DFT results

formula; symmetry; system; theory; frequency of the lowest Γ-point optical mode (negative values denote imaginary frequencies) [cm-1]
CuPt-ordered InGaSb2; R3m; +2% biaxial strain in the (0001) plane, other dimensions held; PET-OMat-S (machine-learned potential); 33.39